Computed values

The reaction HfCl4 → HfCl3* + Cl* at a full inhibitor layer of phenylphosphonic acid (bound by PhPO3H2 → PC6H6O3* + ½ H2; 2.0 per nm²) on bare W(110) surface (supercell area of 1.48 nm²) was studied in r2SCAN+rVV10, where its Bader charge of the reacting W atom at the transition state equals 0.31 e, its Bader charge of the reacting Hf atom at the transition state equals 2.49 e and its Bader charge of the reacting Cl atom at the transition state equals -0.63 e.